RPBE on r2SCAN+rVV10 geometries run on short-circuited W(110)/Hf0.5Zr0.5O2(001)/W(110) capacitor with a polar Pca2_1 film, 8 cation planes thick, ordered alloy, bcc W strained to fit the film, abrupt single-domain model, polarization counted from cubic fluorite, with 1/2 O added and 1/2 H added for each outermost cation at its top interface, polarized toward the top interface (remark: not checked against measurements; includes any change in the interface's reconstruction) finished: energy change from the stoichiometric interface (relative to O2 and H2 at 0 K, uncorrected) = -3.46 eV per OH added